Simulation summary

## ZrTa₂C₃ in C2/m, C2/m ordering
PBEsol results
near-Fermi-level density of states (DOS, window half-width ≈ 0.4 eV): 0.290 states/eV per atom

## WVS₂Se₂ in P3̄m1, cell parameters taken from WMoS₂Se₂
PBE+D3(BJ) results
near-Fermi-level density of states (DOS, window half-width ≈ 0.4 eV): 0.248 states/eV per atom
electron spin polarization in an energy window around E_F: -13.77 %
maximum spin magnetic moment on a single atom: 0.796 μ_B

## Sn₃Si₄C₅Ge₂ in Cm
r2SCAN results
near-Fermi-level density of states (DOS, window half-width ≈ 0.4 eV): 0.164 states/eV per atom

## Ta₃CrO₈ in Immm, cell parameters taken from V₃CrO₈
PBE results
near-Fermi-level density of states (DOS, window half-width ≈ 0.4 eV): 0.253 states/eV per atom
electron spin polarization in an energy window around E_F: -47.68 %
maximum spin magnetic moment on a single atom: 2.380 μ_B

## Li₄GaBSb₂ in R3̄m, under 3 GPa pressure
PBEsol results
near-Fermi-level density of states (DOS, window half-width ≈ 0.4 eV): 0.221 states/eV per atom

## CaMg9Co2 in P6/mmm, +0.8% uniaxial strain along [1-100]
PBEsol results
near-Fermi-level density of states (DOS, window half-width ≈ 0.4 eV): 0.717 states/eV per atom
energy difference ΔE with respect to the unstrained lattice: 0.181 meV atom⁻¹
uniaxial stress σ (positive in tension): 0.282 GPa

## Ge₂Si₄C in Cm, -3% biaxial strain parallel to (010)
r2SCAN results
near-Fermi-level density of states (DOS, window half-width ≈ 0.4 eV): 0.065 states/eV per atom

## NbWAl₁₀ in P312
PW91 results
remark: doubtful
near-Fermi-level density of states (DOS, window half-width ≈ 0.4 eV): 0.288 states/eV per atom

## HfWO₄ in P2₁/c, under uniaxial strain of -0.5% in the [010] direction
LDA results
near-Fermi-level density of states (DOS, window half-width ≈ 0.4 eV): 0.555 states/eV per atom
energy difference ΔE with respect to the unstrained lattice: 0.116 meV atom⁻¹
uniaxial stress σ (positive in tension): -0.552 GPa

## MoReS3Se in P3m1, +1.2% biaxial strain in the (0001) plane
PBE results
near-Fermi-level density of states (DOS, window half-width ≈ 0.4 eV): 0.474 states/eV per atom
electron spin polarization in an energy window around E_F: 12.27 %
maximum spin magnetic moment on a single atom: 0.499 μ_B

## GeSe in F-43m
rev-vdW-DF2 results
near-Fermi-level density of states (DOS, window half-width ≈ 0.4 eV): 0.241 states/eV per atom
energy relative to the rock-salt phase: 297.8 meV atom⁻¹

## CoAg2Al in P3m1, spins ferromagnetic
r2SCAN results
near-Fermi-level density of states (DOS, window half-width ≈ 0.4 eV): 0.446 states/eV per atom
electron spin polarization in an energy window around E_F: -31.40 %
maximum spin magnetic moment on a single atom: 1.636 μ_B

## MgCo₆Ge₆ in P6/mmm, +0.5% biaxial strain parallel to (101̄0)
LDA results
near-Fermi-level density of states (DOS, window half-width ≈ 0.4 eV): 0.647 states/eV per atom

## Cu₈SbAs₃ in Amm2
PBE results
near-Fermi-level density of states (DOS, window half-width ≈ 0.4 eV): 0.331 states/eV per atom

## iron palladium (FePd) in R3̄m, (101̄1)-layered antiferromagnetic order
PBE results
near-Fermi-level density of states (DOS, window half-width ≈ 0.4 eV): 1.134 states/eV per atom
maximum spin magnetic moment on a single atom: 2.794 μ_B
expt.: FePd (CuAuI type, P4/mmm): ordered moment = 2.85 μB (for Fe)

## CdMgTe₂ in P4/mmm
PBE results
remark: doubtful
near-Fermi-level density of states (DOS, window half-width ≈ 0.4 eV): 0.212 states/eV per atom

## Hf₄W₂SiGeO₁₆ in P4̄m2
PBE results
near-Fermi-level density of states (DOS, window half-width ≈ 0.4 eV): 0.389 states/eV per atom

## SrAsNO2 in P4/mmm
PBEsol results
near-Fermi-level density of states (DOS, window half-width ≈ 0.4 eV): 0.242 states/eV per atom

## Ga2AlB3P6 in P3m1
PBE+D3(BJ) results
near-Fermi-level density of states (DOS, window half-width ≈ 0.4 eV): 0.267 states/eV per atom

## MgCuO₂ in Pm
r2SCAN results
near-Fermi-level density of states (DOS, window half-width ≈ 0.4 eV): 0.468 states/eV per atom
electron spin polarization in an energy window around E_F: -80.67 %
maximum spin magnetic moment on a single atom: 0.626 μ_B

## Co8Ge5Si3 in R3, +4.5% shear strain between [0001] and [1-100]
PBE results
near-Fermi-level density of states (DOS, window half-width ≈ 0.4 eV): 0.469 states/eV per atom
energy difference ΔE with respect to the unstrained lattice: 6.325 meV atom⁻¹
tangential stress: 3.755 GPa

## Ti₆Ni₇Ga₁₆ in Fm3̄m, under 1.5 GPa pressure
PBEsol results
near-Fermi-level density of states (DOS, window half-width ≈ 0.4 eV): 0.433 states/eV per atom

## Ru5Cu2Al7 in P4/mmm
PBE results
remark: doubtful: the average over energy may be far from the value at the Fermi level itself, and can even change the other way
near-Fermi-level density of states (DOS, window half-width ≈ 0.4 eV): 0.475 states/eV per atom

## NaLiMg2Pd2H6 in P-3m1
r2SCAN results
near-Fermi-level density of states (DOS, window half-width ≈ 0.4 eV): 0.098 states/eV per atom